r2SCAN+rVV10 predicts that polar o-phase Hf0.5Zr0.5O2 (Pca2_1) doped with Al on 6.25% of cation sites, with 1.56% of the O sites vacant for charge compensation and a further 1.56% vacant uncompensated (stress-free, one quasi-random Hf15Zr15Al2O62 cell, lowest unconstrained path found for polarization reversal in 32 formula units) (remark: the saddle is unconfirmed) has a volume per cation site at the transition state of 32.86 Å³ and a computed E_gap (at the transition state) of 1.79 eV. r2SCAN+rVV10 predicts that wz-GaN with a cation-site Sc concentration of 33.3% ((0001) film at +3% biaxial strain, one quasi-random Ga32Sc16N48 cell, lowest unconstrained path found for polarization reversal in 48 formula units) has a volume per cation site at the transition state of 24.97 Å³, a c/a ratio at the transition state of 1.469 and a computed E_gap (at the transition state) of 2.28 eV. r2SCAN+rVV10 predicts that polar orthorhombic (Pca21) Hf0.5Zr0.5O2 with Al on 6.25% of the cation sites and compensating vacancies on 1.56% of the O sites ((001) film at +1% biaxial strain, one quasi-random Hf15Zr15Al2O63 cell) has a crystal volume per cation-sublattice site of 33.69 Å³, a mean anion polar displacement (fluorite reference) of 0.225 angstrom and an average in-plane stress (positive = tensile, negative = compressive) of 4.0 GPa. r2SCAN+rVV10 predicts that wurtzite AlN with Ca on 16.7% of the cation sites and Ta on 8.33% of the cation sites (stress-free, one quasi-random Al36Ca8Ta4N48 cell) has a crystal volume per cation-sublattice site of 23.30 Å³, a ratio of the c to the a lattice parameter of 1.577 and a mean internal coordinate u of 0.3856. r2SCAN+rVV10 predicts that La-doped monoclinic HfO2 (P21/c) with La on 6.25% of cation sites and charge-compensating vacancies on 1.56% of O sites (clamped to the polar phase's (001) plane at +2% biaxial strain, in its own lowest orientation, one quasi-random Hf30La2O63 cell) has a crystal volume per cation-sublattice site of 35.06 Å³ and an average in-plane stress (positive = tensile, negative = compressive) of -0.5 GPa. r2SCAN+rVV10 predicts that magnesium- and zirconium-codoped wurtzite GaN, with 12.5% and 12.5% of cation sites occupied, respectively (stress-free, one quasi-random Ga36Mg6Zr6N48 cell, lowest unconstrained path found for polarization reversal in 48 formula units) has a volume per cation site at the transition state of 24.38 Å³, a c/a ratio at the transition state of 1.601 and a computed E_gap (at the transition state) of 1.92 eV. r2SCAN+rVV10 gives polar orthorhombic Hf0.5Zr0.5O2 (space group Pca2₁) ((111) film at -1% biaxial strain, one quasi-random Hf16Zr16O64 cell, uniform polarization reversal through the tetragonal structure) a volume per cation site at the transition state of 33.32 Å³ and a computed E_gap (at the transition state) of 4.91 eV. r2SCAN+rVV10 predicts that polar orthorhombic (Pca21) ZrO2 with Sr on 6.25% of the cation sites and compensating vacancies on 3.12% of the O sites, with the dopants filling adjacent cation planes in turn, normal to the polar phase's c axis (stress-free, Zr30Sr2O62 cell, lowest unconstrained path found for polarization reversal in 32 formula units) has a volume per cation site at the transition state of 34.17 Å³ and a computed E_gap (at the transition state) of 4.11 eV.